r2SCAN meta-GGA run on Sc2Mg2Hf intermetallic (space group No. 139) finished: CIELAB lightness L* = 83, colour parameter a* = -4, color parameter b* = 9, metric chroma C*ab = 10
r²SCAN+rVV10 run on MoTe2 (space group C2/m) finished: CIELAB lightness L* = 71, colour parameter a* = -1, color parameter b* = -2, metric chroma C*ab = 2
r²SCAN+rVV10 run on yttrium selenide YSe3 (space group No. 63) finished: CIELAB lightness L* = 85, colour parameter a* = -8, color parameter b* = 23, metric chroma C*ab = 25
r2SCAN meta-GGA run on ZrAu3Al2 intermetallic (space group No. 194) finished: CIELAB lightness L* = 78, colour parameter a* = 0.00, color parameter b* = 5, metric chroma C*ab = 5
r2SCAN meta-GGA run on Zn5Ga7 intermetallic (space group No. 12) finished: CIELAB lightness L* = 96, colour parameter a* = 0.00, color parameter b* = 0.00, metric chroma C*ab = 0.00
r2SCAN meta-GGA run on Ca2Mg3Au2Ga (space group Cm) finished: CIELAB lightness L* = 82, colour parameter a* = -1, color parameter b* = -1, metric chroma C*ab = 1
r2SCAN meta-GGA run on magnesium ruthenium arsenide MgRuAs (space group No. 62) finished: CIELAB lightness L* = 73, colour parameter a* = 2, color parameter b* = -4, metric chroma C*ab = 4
r2SCAN meta-GGA run on Ca2Rh3Ga intermetallic (space group No. 166) finished: CIELAB lightness L* = 84, colour parameter a* = -3, color parameter b* = 5, metric chroma C*ab = 6